Computed values

ωB97M-V/SMD//B3LYP-D4 run on aqueous cleavage of the Si-O bond of Si(OH)2-O in the ring Si(OH)2O(SiH2O)3 (a cluster model of SiO2) by OH⁻, 1 M etchant, 3 more waters treated explicitly, associative channel (remark: this method missed its lab check) finished: Gibbs free energy of the reactant complex relative to the separated reactants at 25 °C = -23.1 kJ/mol, relative Gibbs energy of TS1 (Si-O bond forming and H transfer, 25 °C, separated reactants taken as zero) = 42.3 kJ/mol, Gibbs energy of the addition intermediate at 25 °C measured from the isolated reactants = 4.3 kJ/mol, ΔG‡(TS2) with respect to the separated reactants for Si–O bond scission at 25 °C = 25.0 kJ/mol, G(product complex) − G(separated reactants) at 25 °C = -13.3 kJ/mol
ωB97M-V/C-PCM//B3LYP-D4 run on aqueous cleavage of the Hf-O bond of Hf(OH)3-OY(OH)2(H2O) (a cluster model of doped or mixed HfO2) by HF, explicit solvation by 3 further H2O, 1 mol dm⁻³ etchant, mechanism in which the metal first coordinates the new ligand (remark: this method missed its lab check; includes the metal's uptake of water; the metal may hold too few waters; forms with a further bridge, which can be much lower, were left out) finished: Gibbs free energy of the reactant complex relative to the separated reactants at 25 °C = -139.3 kJ/mol, G(TS1) − G(separated reactants) for Hf–F formation at 25 °C = -118.6 kJ/mol, ΔG(INT) relative to isolated reactants (bond unbroken, new metal-bound group other than H₂O, T = 25 °C) = -183.2 kJ/mol, ΔG‡(TS2) with respect to the separated reactants for Hf–O bond scission at 25 °C = -114.4 kJ/mol, G(product complex) − G(separated reactants) at 25 °C = -163.0 kJ/mol
PBE0-D3(BJ)/SMD//B3LYP-D4 run on the aqueous cleavage of the Ga-N bond of GaCl2(H2O)-NH2 (a cluster model of GaN) by OH⁻, 3 further explicit waters, etchant at 1 mol/L, hydrolysis (remark: this method missed its lab check; includes the metal's uptake of water; the metal may hold too few waters) finished: Gibbs free energy of the reactant complex relative to the separated reactants at 25 °C = -22.3 kJ/mol, activation free energy ΔG‡ for breaking the Ga-N bond at 25 °C (referenced to infinitely separated reactants) = 3.0 kJ/mol, G(product complex) − G(separated reactants) at 25 °C = -17.0 kJ/mol
PBE0-D3(BJ)/SMD//B3LYP-D4 run on aqueous Si-Si cleavage reaction between HF and the SiH₂(OH)-SiH₂SiH₃ cluster model of silicon, 1 M etchant, 3 more waters treated explicitly, associative channel (remark: this method missed its lab check) finished: Gibbs free energy of the reactant complex relative to the separated reactants at 25 °C = 17.7 kJ/mol, relative Gibbs energy of TS1 (Si-F bond forming and H transfer, 25 °C, separated reactants taken as zero) = 57.6 kJ/mol, free-energy difference at 25 °C (first intermediate, an adduct, minus separated reactants) = 48.2 kJ/mol, ΔG‡ of TS2 (Si–Si scission, 25 °C) measured from the separated reactants = 77.9 kJ/mol, ΔG(IM2) relative to isolated reactants (bond cleaved, new group on central atom, T = 25 °C) = 63.0 kJ/mol, G(product complex) − G(separated reactants) at 25 °C = -74.8 kJ/mol
r²SCAN-D4/SMD//B3LYP-D4 run on the aqueous oxidation of the Si-Si bond of SiH(SiH3)(OH)-SiH3 (a cluster model of silicon) by H2O2, 3 further explicit waters, etchant at 1 mol/L, one-step oxidation (remark: this method missed its lab check) finished: Gibbs free energy of the reactant complex relative to the separated reactants at 25 °C = 17.6 kJ/mol, Gibbs energy of the transition state relative to the separated reactants (2 Si-O bonds form, Si-Si breaks, O-O breaks and 2 H transfers, 25 °C) = 63.5 kJ/mol, G(product complex) − G(separated reactants) at 25 °C = -503.6 kJ/mol
r²SCAN-D4/SMD//B3LYP-D4 run on B-O bond-breaking step in wet etching of B₂O₃ (modeled by the B(OH)₂-OB(OH)₂ cluster) by liquid water, 3 additional explicit water molecules, pure water, associative mechanism (remark: this method missed its lab check) finished: Gibbs free energy of the reactant complex relative to the separated reactants at 25 °C = 4.8 kJ/mol, G(TS1) − G(separated reactants) for B–O formation at 25 °C = 36.3 kJ/mol, free-energy difference at 25 °C (first intermediate, an adduct, minus separated reactants) = 26.8 kJ/mol, Gibbs free energy of the second intermediate (adduct) relative to the separated reactants at 25 °C = 34.3 kJ/mol, ΔG(INT3, adduct) vs. separated reactants at 25 °C = 41.3 kJ/mol, ΔG(TS4) vs. separated reactants (B–O cleavage, 25 °C) = 43.7 kJ/mol
PBE0-D3(BJ)/SMD//B3LYP-D4 run on aqueous cleavage of the Si-O bond of Si(OH)2-O in the ring Si(OH)2O(SiH2O)3 (a cluster model of SiO2) by water, 3 additional explicit water molecules, pure water, associative mechanism (remark: this method missed its lab check) finished: Gibbs free energy of the reactant complex relative to the separated reactants at 25 °C = 9.7 kJ/mol, G(TS1) − G(separated reactants) for Si–O formation at 25 °C = 59.1 kJ/mol, free-energy difference at 25 °C (first intermediate, an adduct, minus separated reactants) = 55.1 kJ/mol, Gibbs free energy of the second intermediate (adduct) relative to the separated reactants at 25 °C = 80.9 kJ/mol, G(product complex) − G(separated reactants) at 25 °C = 23.1 kJ/mol
LC-ωPBE-D3(BJ)/SMD//B3LYP-D4 run on reaction of H₃O⁺(aq) with the Y₂O₃ model cluster YCl₂(H₂O)-OY(OH)₂(H₂O) that hydrolyzes the Y–O bond, 3 more waters included explicitly, 1 mol dm⁻³ etchant, proceeds by hydrolysis (remark: this method missed its lab check; includes the metal's uptake of water; the metal may hold too few waters; forms with a further bridge, which can be much lower, were left out) finished: Gibbs free energy of the reactant complex relative to the separated reactants at 25 °C = -154.5 kJ/mol, activation free energy ΔG‡ for breaking the Y-O bond at 25 °C (referenced to infinitely separated reactants) = -99.0 kJ/mol, G(product complex) − G(separated reactants) at 25 °C = -102.8 kJ/mol
LC-ωPBE-D3(BJ)/SMD//B3LYP-D4 run on aqueous-phase Si–Cl bond cleavage by H2O in a SiH₂(SiH₃)–Cl cluster representing silicon after halogen etching, 3 additional explicit water molecules, pure water, associative mechanism (remark: this method missed its lab check) finished: Gibbs free energy of the reactant complex relative to the separated reactants at 25 °C = 20.5 kJ/mol, Gibbs energy of the addition intermediate at 25 °C measured from the isolated reactants = 18.2 kJ/mol, free energy of the second transition state (Si–Cl bond breaking and 2 hydrogen transfers) with respect to the isolated reactants at 25 °C = 21.3 kJ/mol, G(product complex) − G(separated reactants) at 25 °C = 4.3 kJ/mol
LC-ωPBE-D3(BJ)/SMD//B3LYP-D4 run on aqueous cleavage of the Si-N bond of Si(OH)3-NHSiH3 (a cluster model of silicon nitride) by NH2OH (by its O), 1 M etchant, 3 more waters treated explicitly, associative channel (remark: this method missed its lab check) finished: Gibbs free energy of the reactant complex relative to the separated reactants at 25 °C = 15.7 kJ/mol, G(TS1) − G(separated reactants) for Si–O formation at 25 °C = 79.0 kJ/mol, free-energy difference at 25 °C (first intermediate, an adduct, minus separated reactants) = 49.6 kJ/mol, free energy of the hydrogen-transfer transition state TS2 with respect to the isolated reactants at 25 °C = 49.2 kJ/mol, Gibbs free energy of the second intermediate (adduct) relative to the separated reactants at 25 °C = 37.5 kJ/mol, Gibbs free energy of TS3 (Si-N bond cleavage) relative to the separated reactants at 25 °C = 44.2 kJ/mol
r²SCAN-D4/SMD//B3LYP-D4 run on aqueous-phase Si–N bond cleavage by H2O in the silicon nitride model cluster Si(NHSiH₃)(NH₂)₂-NHSiH₃, 3 additional explicit water molecules, pure water, associative mechanism (remark: this method missed its lab check) finished: Gibbs free energy of the reactant complex relative to the separated reactants at 25 °C = 7.8 kJ/mol, G(TS1) − G(separated reactants) for Si–O formation at 25 °C = 69.5 kJ/mol, free-energy difference at 25 °C (first intermediate, an adduct, minus separated reactants) = -10.2 kJ/mol, free energy of the hydrogen-transfer transition state TS2 with respect to the isolated reactants at 25 °C = 25.7 kJ/mol, Gibbs free energy of the second intermediate (adduct) relative to the separated reactants at 25 °C = 22.8 kJ/mol, ΔG(INT3, adduct) vs. separated reactants at 25 °C = 9.3 kJ/mol
LC-ωPBE-D3(BJ)/SMD//B3LYP-D4 run on the aqueous cleavage of the Si-Si bond of Si(SiH3)(SnH3)(OH)-SiH3 (a cluster model of SiGeSn) by HF, 3 further explicit waters, etchant at 1 mol/L, associative path (remark: this method missed its lab check) finished: Gibbs free energy of the reactant complex relative to the separated reactants at 25 °C = 22.0 kJ/mol, Gibbs free energy of the first transition state (Si-F bond formation and 2 H transfers) relative to the separated reactants at 25 °C = 63.4 kJ/mol, Gibbs energy of the addition intermediate at 25 °C measured from the isolated reactants = 59.0 kJ/mol, G(product complex) − G(separated reactants) at 25 °C = -67.6 kJ/mol
PBE0-D3(BJ)/SMD//B3LYP-D4 run on Si-Si bond cleavage in Si(OH)₃-SiH₃ (a cluster model of silicon) by F⁻ in aqueous solution, 1 M etchant, 3 more waters treated explicitly, associative channel (remark: this method missed its lab check) finished: Gibbs free energy of the reactant complex relative to the separated reactants at 25 °C = 6.8 kJ/mol, G(TS1) − G(separated reactants) for Si–F formation at 25 °C = 46.0 kJ/mol, free-energy difference at 25 °C (first intermediate, an adduct, minus separated reactants) = 32.2 kJ/mol, ΔG‡ of TS2 (Si–Si scission, 25 °C) measured from the separated reactants = 51.3 kJ/mol, ΔG(IM2) relative to isolated reactants (bond cleaved, new group on central atom, T = 25 °C) = 20.9 kJ/mol, free energy of the H-transfer transition state TS3 relative to the isolated reactants at 25 °C = 21.1 kJ/mol
LC-ωPBE-D3(BJ)/SMD//B3LYP-D4 run on the aqueous oxidation of the Si-Si bond of SiF-Si across the dimer of a nine-atom cage cut from Si(100) and capped with H (a cluster model of silicon) by peracetic acid, 3 further explicit waters, etchant at 1 mol/L, multistep oxidation (remark: this method missed its lab check) finished: Gibbs free energy of the reactant complex relative to the separated reactants at 25 °C = 23.5 kJ/mol, relative Gibbs energy of TS1 (Si-O bond forming and H transfer, 25 °C, separated reactants taken as zero) = 70.3 kJ/mol, Gibbs energy of the addition intermediate at 25 °C measured from the isolated reactants = 69.4 kJ/mol, Gibbs free energy of TS2 (Si–O bond formation, Si–Si and O–O bond cleavage, 2 H transfers) relative to the separated reactants at 25 °C = 83.9 kJ/mol, G(product complex) − G(separated reactants) at 25 °C = -486.0 kJ/mol
ωB97M-V/SMD//B3LYP-D4 run on aqueous Ti-O scission with HF₂⁻ as the etching species (Ti(OH)₂F-OTi(OH)₃ cluster for TiO₂), explicit solvation by 3 further H2O, 1 mol dm⁻³ etchant, mechanism in which the metal first coordinates the new ligand (remark: this method missed its lab check; includes the metal's uptake of water; the metal may hold too few waters; forms with a further bridge, which can be much lower, were left out) finished: Gibbs free energy of the reactant complex relative to the separated reactants at 25 °C = 10.3 kJ/mol, relative Gibbs energy of TS1 (Ti-F bond forming and H transfer, 25 °C, separated reactants taken as zero) = 15.7 kJ/mol, ΔG for forming the first intermediate, with the bond unbroken and a new non-water ligand on the metal, from the separate reactants at 25 °C = -38.9 kJ/mol, G(TS2) − ΣG(isolated reactants) for the Ti–F bond-forming step at 25 °C = -12.9 kJ/mol, Gibbs energy of the 2nd intermediate with respect to the infinitely separated reactants at 25 °C (bond retained, new group other than water coordinated to the metal) = -69.7 kJ/mol, Gibbs free energy of TS3 (Ti-O bond cleavage) relative to the separated reactants at 25 °C = -7.4 kJ/mol
ωB97M-V/SMD//B3LYP-D4 run on the aqueous cleavage of the Si-O bond of Si(OH)3-OH by H2F3⁻, 3 further explicit waters, etchant at 1 mol/L, associative path (remark: this method missed its lab check) finished: Gibbs free energy of the reactant complex relative to the separated reactants at 25 °C = 16.3 kJ/mol, relative Gibbs energy of TS1 (Si-F bond forming and H transfer, 25 °C, separated reactants taken as zero) = 45.7 kJ/mol, Gibbs energy of the addition intermediate at 25 °C measured from the isolated reactants = 14.0 kJ/mol, ΔG‡(TS2) with respect to the separated reactants for Si–O bond scission at 25 °C = 19.3 kJ/mol, G(product complex) − G(separated reactants) at 25 °C = -11.7 kJ/mol
PBE0-D3(BJ)/SMD//B3LYP-D4 run on aqueous Ga-As scission with OH⁻ as the etching species (Ga(OH)₂(H₂O)-AsH₂ cluster for GaAs), 2 more waters included explicitly, 1 mol dm⁻³ etchant, proceeds by hydrolysis (remark: this method missed its lab check; includes the metal's uptake of water; the metal may hold too few waters) finished: Gibbs free energy of the reactant complex relative to the separated reactants at 25 °C = -58.9 kJ/mol, Gibbs free energy of the first transition state (Ga-O bond formation and Ga-As bond cleavage) relative to the separated reactants at 25 °C = 32.0 kJ/mol, Gibbs energy of the intermediate relative to the separated reactants (with the bond broken and no new group other than water on the metal, 25 °C) = 13.4 kJ/mol, free energy of the hydrogen-transfer transition state TS2 with respect to the isolated reactants at 25 °C = 12.5 kJ/mol, G(product complex) − G(separated reactants) at 25 °C = -44.1 kJ/mol
ωB97M-V/SMD//B3LYP-D4 run on H₂SO₄-induced splitting of the Si–N bond in a water-solvated silicon nitride cluster (Si(NHSiH₃)₂F-NHSiH₃), with 3 extra water molecules treated explicitly, 1 mol L⁻¹ preassembled etchant, via an associative pathway (remark: this method missed its lab check) finished: Gibbs free energy of the reactant complex relative to the separated reactants at 25 °C = 13.3 kJ/mol, Gibbs free energy of the first transition state (Si-O bond formation and 2 H transfers) relative to the separated reactants at 25 °C = 21.3 kJ/mol, Gibbs energy of the addition intermediate at 25 °C measured from the isolated reactants = 3.1 kJ/mol, ΔG‡(TS2) with respect to the separated reactants for Si–N bond scission at 25 °C = 17.7 kJ/mol, G(product complex) − G(separated reactants) at 25 °C = -54.4 kJ/mol
ωB97M-V/C-PCM//B3LYP-D4 run on attack of aqueous OH⁻, accompanied by N(CH₃)₄⁺, that breaks the Ge–Ge bond of the Ge cluster model Ge(GeH₃)(OH)₂-GeH₃, with 3 extra water molecules treated explicitly, 1 mol L⁻¹ preassembled etchant, via an associative pathway (remark: this method missed its lab check) finished: Gibbs free energy of the reactant complex relative to the separated reactants at 25 °C = -3.8 kJ/mol, G(TS1) − G(separated reactants) for Ge–O formation at 25 °C = 28.6 kJ/mol, free-energy difference at 25 °C (first intermediate, an adduct, minus separated reactants) = 5.5 kJ/mol, ΔG‡ of TS2 (Ge–Ge scission, 25 °C) measured from the separated reactants = 32.3 kJ/mol, ΔG(IM2) relative to isolated reactants (bond cleaved, new group on central atom, T = 25 °C) = 16.0 kJ/mol, free energy of the H-transfer transition state TS3 relative to the isolated reactants at 25 °C = 44.8 kJ/mol
PBE0-D3(BJ)/SMD//B3LYP-D4 run on the aqueous cleavage of the Si-N bond of Si(OPO(OH)2)(OH)2-NHSiH3 (a cluster model of nitride in phosphoric acid) by acid hydrolysis with H3O⁺, 3 further explicit waters, etchant at 1 mol/L, associative path (remark: this method missed its lab check) finished: Gibbs free energy of the reactant complex relative to the separated reactants at 25 °C = 4.2 kJ/mol, G(TS1) − G(separated reactants) for Si–O formation at 25 °C = 20.8 kJ/mol, free-energy difference at 25 °C (first intermediate, an adduct, minus separated reactants) = 0.1 kJ/mol, free energy of the hydrogen-transfer transition state TS2 with respect to the isolated reactants at 25 °C = 3.7 kJ/mol, Gibbs free energy of the second intermediate (adduct) relative to the separated reactants at 25 °C = -2.6 kJ/mol, Gibbs free energy of TS3 (Si-N bond cleavage) relative to the separated reactants at 25 °C = 14.8 kJ/mol
ωB97M-V/C-PCM//B3LYP-D4 run on reaction of H₃O⁺(aq) with the Ta₂O₅ model cluster TaO(OH)₂-OTaO(OH)₂ that hydrolyzes the Ta–O bond, 1 further explicit water, etchant at 1 mol/L, hydrolysis (remark: this method missed its lab check; includes the metal's uptake of water; the metal may hold too few waters; with so few waters the separated reactants lie too high, so the etchant seems too reactive; forms with a further bridge, which can be much lower, were left out) finished: Gibbs free energy of the reactant complex relative to the separated reactants at 25 °C = -99.3 kJ/mol, G(product complex) − G(separated reactants) at 25 °C = 19.9 kJ/mol
ωB97M-V/SMD//B3LYP-D4 run on aqueous cleavage of the Si-O bond of Si(OH)-O at a bridgehead of the cage Si(OSiH2O)3SiH (a cluster model of SiO2) by F⁻, 1 M etchant, 3 more waters treated explicitly, associative channel (remark: this method missed its lab check) finished: Gibbs free energy of the reactant complex relative to the separated reactants at 25 °C = 21.2 kJ/mol, G(TS1) − G(separated reactants) for Si–F formation at 25 °C = 46.4 kJ/mol, Gibbs energy of the addition intermediate at 25 °C measured from the isolated reactants = 20.7 kJ/mol, ΔG‡(TS2) with respect to the separated reactants for Si–O bond scission at 25 °C = 55.8 kJ/mol, G(product complex) − G(separated reactants) at 25 °C = 20.7 kJ/mol
ωB97M-V/C-PCM//B3LYP-D4 run on Si-C bond breaking by F⁻ in the water-solvated SiF₃-CH₃ cluster model of a low-dielectric-constant organosilicate, 1 M etchant, 4 more waters treated explicitly, associative channel (remark: this method missed its lab check) finished: Gibbs free energy of the reactant complex relative to the separated reactants at 25 °C = 38.0 kJ/mol, free-energy difference at 25 °C (first intermediate, an adduct, minus separated reactants) = -7.0 kJ/mol, G(TS2) − ΣG(isolated reactants) for the Si–O bond-forming step at 25 °C = 12.0 kJ/mol, Gibbs free energy of the second intermediate (adduct) relative to the separated reactants at 25 °C = 11.3 kJ/mol, Gibbs energy of the third transition state relative to the separated reactants (Si-C breaks and H transfer, 25 °C) = 114.4 kJ/mol, G(product complex) − G(separated reactants) at 25 °C = -115.5 kJ/mol
ωB97M-V/C-PCM//B3LYP-D4 run on aqueous cleavage of the Si-N bond of Si(NH2)2(OH)-NHSiH3 (a cluster model of silicon nitride) by HO2⁻ (keeping its O-O bond), 1 M etchant, 3 more waters treated explicitly, associative channel (remark: this method missed its lab check) finished: Gibbs free energy of the reactant complex relative to the separated reactants at 25 °C = 0.3 kJ/mol, G(TS1) − G(separated reactants) for Si–O formation at 25 °C = 55.7 kJ/mol, free-energy difference at 25 °C (first intermediate, an adduct, minus separated reactants) = 5.3 kJ/mol, Gibbs free energy of the second intermediate (adduct) relative to the separated reactants at 25 °C = 45.2 kJ/mol, Gibbs free energy of TS3 (Si-N bond cleavage) relative to the separated reactants at 25 °C = 59.1 kJ/mol, G(product complex) − G(separated reactants) at 25 °C = -9.2 kJ/mol
LC-ωPBE-D3(BJ)/SMD//B3LYP-D4 run on water-induced Si–Si backbond rupture in an aqueous medium at a Si(100) site modeled as SiH(OH)-Si on an edge of a Si10 cage with H termination, +3 explicit H2O, pure H2O, direct, no adduct (remark: this method missed its lab check) finished: Gibbs free energy of the reactant complex relative to the separated reactants at 25 °C = 10.9 kJ/mol, Gibbs energy of the first transition state relative to the separated reactants (Si-O forms, Si-Si breaks and 2 H transfers, 25 °C) = 91.5 kJ/mol, free energy at 25 °C of the bond-cleaved intermediate with a new group on the centre, relative to the isolated reactants = 90.1 kJ/mol, TS2 free energy vs. free reactants (2 H transfers, 25 °C) = 92.1 kJ/mol, G(product complex) − G(separated reactants) at 25 °C = -51.5 kJ/mol
DLPNO-CCSD(T)/CBS//B3LYP-D4 plus ωB97M-V/SMD solvation run on OH⁻-induced rupture of the Ge–H bond of GeH₃-H in aqueous media, 1 M etchant, 3 more waters treated explicitly, associative channel (remark: this method missed its lab check) finished: Gibbs free energy of the reactant complex relative to the separated reactants at 25 °C = 29.9 kJ/mol, free-energy difference at 25 °C (first intermediate, an adduct, minus separated reactants) = 113.3 kJ/mol, ΔG(IM2) relative to isolated reactants (bond cleaved, new group on central atom, T = 25 °C) = 117.2 kJ/mol, free energy of the H-transfer transition state TS3 relative to the isolated reactants at 25 °C = 118.6 kJ/mol, G(product complex) − G(separated reactants) at 25 °C = 14.7 kJ/mol
DLPNO-CCSD(T)/CBS//B3LYP-D4 plus ωB97M-V/SMD solvation run on HF-induced splitting of the Si–N bond in a water-solvated silicon nitride cluster (Si(OH)₃-NH₂), 1 M etchant, 3 more waters treated explicitly, associative channel (remark: this method missed its lab check) finished: Gibbs free energy of the reactant complex relative to the separated reactants at 25 °C = 7.2 kJ/mol, G(TS1) − G(separated reactants) for Si–F formation at 25 °C = 14.8 kJ/mol, Gibbs energy of the addition intermediate at 25 °C measured from the isolated reactants = -47.6 kJ/mol, ΔG‡(TS2) with respect to the separated reactants for Si–N bond scission at 25 °C = -31.9 kJ/mol, G(product complex) − G(separated reactants) at 25 °C = -48.7 kJ/mol
ωB97M-V/SMD//B3LYP-D4 run on ethylenediamine-assisted hydrolysis of the Si–O bond in Si(OH)F₂-OSiH₃ (SiO₂ cluster model) in aqueous solution, 1 M etchant, 3 more waters treated explicitly, associative channel (remark: this method missed its lab check) finished: Gibbs free energy of the reactant complex relative to the separated reactants at 25 °C = -17.1 kJ/mol, relative Gibbs energy of TS1 (Si-O bond forming and H transfer, 25 °C, separated reactants taken as zero) = 16.8 kJ/mol, Gibbs energy of the addition intermediate at 25 °C measured from the isolated reactants = -8.3 kJ/mol, ΔG‡(TS2) with respect to the separated reactants for Si–O bond scission at 25 °C = 16.4 kJ/mol, G(product complex) − G(separated reactants) at 25 °C = -15.5 kJ/mol
ωB97M-V/C-PCM//B3LYP-D4 run on aqueous oxidation of the Si-H bond of Si(OSiH3)3-H (a cluster model of silicon's native oxide) by H2O2 with HCl, stepwise oxidation mechanism, with 3 additional explicit waters, etchant as a preformed complex at 1 M (remark: this method missed its lab check) finished: Gibbs free energy of the reactant complex relative to the separated reactants at 25 °C = 36.0 kJ/mol, Gibbs energy of the addition intermediate at 25 °C measured from the isolated reactants = 91.0 kJ/mol, Gibbs energy at 25 °C of the 2nd TS (forming bond H–O, breaking bonds Si–H and O–O) minus that of the separated reactants = 128.6 kJ/mol, G(product complex) − G(separated reactants) at 25 °C = -433.9 kJ/mol
LC-ωPBE-D3(BJ)/SMD//B3LYP-D4 run on aqueous oxidation of the Si-H bond of Si(SiH3)(NH2)(OH)-H (a cluster model of silicon with nitrogen) by HO2⁻, reactants plus 3 explicit H2O, etchant conc. 1 M, multistep oxidative route (remark: this method missed its lab check) finished: Gibbs free energy of the reactant complex relative to the separated reactants at 25 °C = -0.2 kJ/mol, G(TS1) − G(separated reactants) for Si–O formation at 25 °C = 25.0 kJ/mol, Gibbs energy of the addition intermediate at 25 °C measured from the isolated reactants = 8.3 kJ/mol, second transition-state free energy at 25 °C for oxygen–hydrogen bond formation with hydrogen transfer and cleavage of the Si–H and O–O bonds, referenced to infinitely separated reactants = 74.1 kJ/mol, G(product complex) − G(separated reactants) at 25 °C = -444.6 kJ/mol
LC-ωPBE-D3(BJ)/SMD//B3LYP-D4 run on reaction in which H₂O₂ in water oxidizes the silicon–germanium bond of the SiGe model cluster Si(SiH₃)₂(OH)-GeH₃, reactants plus 3 explicit H2O, etchant conc. 1 M, multistep oxidative route (remark: this method missed its lab check) finished: Gibbs free energy of the reactant complex relative to the separated reactants at 25 °C = 15.2 kJ/mol, free-energy difference at 25 °C (first intermediate, an adduct, minus separated reactants) = 83.5 kJ/mol, free energy of the hydrogen-transfer transition state TS2 with respect to the isolated reactants at 25 °C = 87.3 kJ/mol, Gibbs free energy of the second intermediate (adduct) relative to the separated reactants at 25 °C = 84.7 kJ/mol, Gibbs energy of the third transition state relative to the separated reactants (Ge-O forms, Si-Ge breaks, O-O breaks and 2 H transfers, 25 °C) = 109.9 kJ/mol, G(product complex) − G(separated reactants) at 25 °C = -422.3 kJ/mol
LC-ωPBE-D3(BJ)/SMD//B3LYP-D4 run on aqueous Y-O scission with HF₂⁻ as the etching species (YCl₂(H₂O)-OY(OH)₂(H₂O) cluster for Y₂O₃), explicit solvation by 3 further H2O, 1 mol dm⁻³ etchant, mechanism in which the metal first coordinates the new ligand (remark: this method missed its lab check; includes the metal's uptake of water; the metal may hold too few waters; forms with a further bridge, which can be much lower, were left out) finished: Gibbs free energy of the reactant complex relative to the separated reactants at 25 °C = -100.2 kJ/mol, G(TS1) − G(separated reactants) for Y–F formation at 25 °C = -82.7 kJ/mol, ΔG for forming the first intermediate, with the bond unbroken and a new non-water ligand on the metal, from the separate reactants at 25 °C = -134.7 kJ/mol, G(TS2) − ΣG(isolated reactants) for the Y–F bond-forming step at 25 °C = -98.6 kJ/mol, Gibbs energy of the 2nd intermediate with respect to the infinitely separated reactants at 25 °C (bond retained, new group other than water coordinated to the metal) = -158.0 kJ/mol, ΔG‡ of TS3 (step with 2 H transfers) with respect to the separated reactants at 25 °C = -127.1 kJ/mol